1. gas-phase dissociative ionization e⁻ + InCl2(OEt) → InCl2⁺ + OEt + 2 e⁻: CCSD(T)//ωB97X-D3(BJ) (remark: not checked against measurements; a structure keeps a stray imaginary mode) thermochemical onset at 0 K 11.15 eV
2. reaction Ti(N(CH3)2)3(Cp)* → Ti(N(CH3)2)3* + (Cp)* on Si-terminated C54-TiSi2(111): harmonic transition-state theory on r2SCAN+rVV10//rev-vdW-DF2 (remark: the same calculation in rev-vdW-DF2 missed its lab check on barriers; the surface itself rearranges; a much lower path may exist; DFT didn't follow the whole path) 300 °C reverse rate constant per site at unit coverages, log10(k/s⁻¹) 1.7
3. gallium-doped 3C-SiC (F-43m) with [Ga_Si] = 4.5×10²⁰ cm⁻³ (0.926% of that sublattice), periodic array of neutral dopants, at the undoped r2SCAN lattice: r2SCAN meta-GGA (remark: the same calculation in HSE06 missed its lab check) rigid-band optical mass change on switching on spin-orbit coupling (undoped host at the same hole concentration) 2 %
4. monoclinic hafnium(IV) oxide [P2₁/c], hafnium-site zirconium adjacent to an interstitial hydrogen atom (Zr_Hf–Hᵢ), net spin 1 μB at charge 0 and 0 μB at charge -1, in a metastable form at charge -1: HSE06 + one-dimensional multiphonon theory (remark: one charge is never the lowest (negative U); a lower electronic state was found; near or past the s-wave limit, so it only shows fast capture; such values missed their lab check badly, and real capture can be far faster) direct nonradiative multiphonon electron capture cross section at T = 300 K, initial charge state 0 1.7e-15 cm², direct nonradiative multiphonon electron capture cross section at T = 150 K, initial charge state 0 6.9e-16 cm², direct nonradiative multiphonon electron capture cross section at T = 450 K, initial charge state 0 2.9e-15 cm², Cn (300 K, direct multiphonon capture, defect charge q = 0 before capture) 1.6e-08 cm³/s, local Arrhenius activation energy of the electron-capture cross-section σn at about 300 K, trap charge 0 before capture 0.04 eV
5. amorphous Ga-Zn-O with Ga:Zn = 1:1, Ga atom (neighbours O at 1.81, 1.84, 1.84 and 1.85 Å; nearest metal Ga at 2.97 Å; 3.82 Å from the defect) at an O vacancy (charge +1; the missing O was bonded to 2 Ga and 1 Zn; nearest metals Ga at 1.8 Å, Ga at 1.9 Å, Zn at 2.6 Å, Ga at 3.5 Å and Ga at 3.8 Å): HSE06 on r2SCAN geometries (remark: a learned potential made the glass; this form is never the stable one in HSE06) s-projected atomic spin population (PAW sphere) -0.001 electrons, atomic p spin population (PAW sphere) -0.002 electrons, atomic d spin population ρd within the PAW radius 0.002 electrons
6. clean Si(001)-2×1, strained by −3.0% in its plane, reaction SiH2Cl2(g) → SiH2Cl* + Cl* (dissociative adsorption; the two halves go to the two atoms of one dimer) at whichever two nearby dimer atoms give the lowest path (bare Si and bare Si), 2.22 nm² cell: transition-state theory on rev-vdW-DF2//r2SCAN+rVV10 (remark: r2SCAN+rVV10 missed its lab check on barriers) log10 of the number of barrier crossings per second per free site from the gas at 1 Torr, 400 °C 2.6, log10 of the number of barrier crossings per second per free site from the gas at 1 Torr, 600 °C 2.3, log10 of the number of barrier crossings per second per free site from the gas at 1 Torr, 800 °C 2.2, log10 of the number of barrier crossings per second per free site from the gas at 1 Torr, 1000 °C 2.1, log10 of the surface reaction rate constant in s⁻¹, starting from the adsorbed state, at 400 °C 10.9, log10 of the surface reaction rate constant in s⁻¹, starting from the adsorbed state, at 600 °C 11.1
7. N on O's site in amorphous InGaZnO4, at an O site originally bonded to Ga at 1.89 Å, Zn at 1.95 Å, In at 2.12 Å: HSE06 hybrid DFT (remark: a learned potential made the glass; not checked against measurements, and a related check on crystals missed; a single hole may be bound too weakly; one site in one model; includes a lasting rearrangement of the glass) effective correlation energy U 0.03 eV
8. monoclinic (P21/c) HfO2 with La on 6.25% of the cation sites and compensating vacancies on 1.56% of the O sites, stress-free, one quasi-random Hf30La2O63 cell: DFT-LDA (remark: not checked against measurements) average ion-clamped dielectric constant ε∞ 4.98
9. clean (110) surface of molybdenum, O atom (in CO; bonded to C, and to 2 Mo of the surface) of the adsorbed product of the step CoCp(CO)2 → Co(C5H5)(CO)* + CO*, coverage 0.89 per nm²: r2SCAN ΔSCF on r2SCAN+rVV10 geometries (remark: its lab check passed, but had no case like this; the product may have lower forms) binding energy of the O 1s photoemission line (zero at the Fermi level, calibrated using one measured line) 531.67 eV
10. adsorbed Cl monomer on the clean (001) surface of beta-Mo₂N: rev-vdW-DF2 (remark: the same calculation in r2SCAN+rVV10 missed its lab check on barriers) adatom migration barrier for hopping in the most favorable direction 0.233 eV, hopping barrier in the direction with the second-lowest diffusion barrier 0.294 eV
11. the aqueous half-reaction [MoO(H2O)5]²⁺ + H⁺ + e⁻ ⇌ [Mo(OH)(H2O)5]²⁺: ωB97M-V/SMD//B3LYP-D4 with no outer waters (remark: this method missed its lab check; the method's mean absolute error on like measurements is 0.49 V) standard redox potential (vs. SHE) -0.01 V
12. α-cristobalite SiO₂(101) slab bearing 4.9 single silanols (≡Si-OH) per square nanometer of surface, band of the antisymmetric Mo-Cl stretch of Cl bonded to Mo (one mode per cell) at the reacting site after the step O-MoCl4* + H2O + H2O → O-MoCl3(OH)* + HCl + H2O (earlier: MoCl5 binds at O-H and loses Cl as HCl), 1.6 nm² cell: DFT (PBEsol) (remark: such values missed their lab check in r2SCAN+rVV10; the product may have lower forms; less sure, as it couples to atoms that were held) band position (harmonic approximation) 376 cm^-1